First-principles data

r²SCAN+rVV10 predicts that Rb2CrNpS4 (space group P2/m) has a volume of 25.0 Å³ per atom.
r²SCAN predicts that CoBiAs (space group P21/c) has a colour CIELAB (L*) of 81, a colour CIELAB (a*) of 0.00, a colour CIELAB (b*) of -2 and a colour CIELAB (C*) of 2.
r²SCAN shifted to the HSE06 gap predicts that orthorhombic Ca₂Sb₂O₅ (space group Pnma) has a refractive index at long wavelengths of 2.09, an electronic permittivity of 4.36, a refractive index at 589 nm of 2.22, a birefringence at long wavelengths of 0.189, a birefringence at 589 nm of 0.336 and a Abbe number of 8.9.
r²SCAN+U+rVV10 predicts that monoclinic TlMoHBr₆ (space group C2) has an electron density of states mass of 11 m_e, an effective density of conduction states at 300 K of 9.5e+20 per cm³, a distance to the next conduction band of its spin of 2.05 eV, a hole mass of 4.0 m_e, a hole density of states mass of 5.5 m_e and an effective density of valence states at 300 K of 3.2e+20 per cm³.